Simulation summary

1. EuHfS3 in Pnma, no. 62, (100) surface plane, slab thickness = 14.1 Å: GGA-PBEsol mean nearest-neighbour distance 2.527 Å, slab thickness d between the centres of the outermost atoms 12.88 Å, minimum distance between any two atoms 2.361 Å
2. Cs5Hg19 in I4/m, no. 87, Al replacing Hg (AlHg) (4-fold site), on 1 of 19 sublattice sites: r²SCAN a-axis length 11.88 Å, unit-cell parameter c 11.23 Å, mean dopant-site bond length (CN = 4) 2.727 Å, per-atom volume change ΔV/V0 -1.498 %
3. Y3IrPd2Al3 in P31m, Pt substituting for Pd, 1 in 6: optB88-vdW density of states N(E) averaged over approximately EF ± 0.4 eV 0.695 states/eV per atom
4. Ir2Al8Ge in C2/m, no. 12, (010) surface plane, slab thickness = 21.4 Å: r²SCAN workfunction 4.35 eV